tetragonal Ag₄Cu (I4/mmm) was studied in HSE12, where its calculated bandgap energy equals 0.00 eV.
Within hybrid DFT (HSE06), MgHgZn2S4 (R3m) (-2.4% biaxial strain in the (0001) plane) is found to have a calculated bandgap energy of 1.91 eV.
Within DFT-LDA, tetragonal KCaSb (P4/nmm) is found to have a calculated bandgap energy of 1.40 eV.
Within DFT (PBEsol), D019 WCo₃ (-1% biaxial strain in the (0001) plane) is found to have a calculated bandgap energy of 0.00 eV.
Within hybrid DFT (HSE06), cubic BaSrRhNiO₆ (F-43m) (remark: doubtful) is found to have a calculated bandgap energy of 1.13 eV.
cubic V₂MoRe (F-43m) was studied in WC, where its calculated bandgap energy equals 0.00 eV.
Within hybrid DFT (HSE06), monoclinic Ti₅Al₂ (C2/m) (at 3 GPa) is found to have a calculated bandgap energy of 0.00 eV.
monoclinic YSeO₃F (P2₁/m) (+0.75% uniaxial strain along [100]) was studied in DFT-LDA, where its calculated bandgap energy equals 3.97 eV.